formula, symmetry, system, theory, remark, result, observed
HfWTi2O8, Cmm2, "neutral Ti vacancy (site 2 of 2), 24-atom cell", DFT (PBEsol), -, mean outward shift of the defect site's first shell of neighbours 0.158 Å; largest shift of a host atom 0.247 Å, -
MgZnO2, Pmmn, -, DFT (PBE), -, calculated band gap 2.44 eV, Mg0.5Zn0.5O (alloy): band gap = 4.5 eV (film)
CaBe₂As₂(112̄0) slab, P3̄m1, film thickness 9.5 Å, optB86b-vdW, -, calculated band gap 0.97 eV, -
rutile GeO2, P42/mnm, "(001) surface, 4.4 Å film", rSCAN, doubtful: it includes the strain energy of another functional's geometry, surface energy 2.67 J/m2, -
GeC₃Si₆, Cm, "neutral silicon vacancy (V_{Si}) (site 6 of 6), 30-site supercell", GFN1-xTB (tight binding), -, density of states within about 0.4 eV of the Fermi level 0.221 states/eV per atom, -
Co₃NiSi₈, Pm3̄m, -, DFT (PBE), -, volume 12.9 Å³/atom, -
CaBe₂Ge₂, P4/nmm, -, RPBE+D3, -, density of states within about 0.2 eV of the Fermi level 0.160 states/eV per atom, -
Mg₃STe₂, C2/m, -, PET-OMat-S (machine-learned potential), -, bulk modulus 53 GPa, -
MnCoB₄(110) slab, Pmm2, film thickness 4.7 Å, DFT (LDA), doubtful, density of states within about 0.2 eV of the Fermi level 0.568 states/eV per atom, -
BaLaGaO₄, P2₁2₁2₁, -, PBE+D3(BJ), doubtful: it includes the strain energy of another functional's geometry, formation energy -2.75 eV/atom, -
TaNbO₅, Cm, -, DFT (PBE), -, static dielectric constant 23.4, -
K2NiF4-type Ba₂RuO₄, I4/mmm, -, PET-OMAD-S (machine-learned potential), -, volume 14.8 Å³/atom, -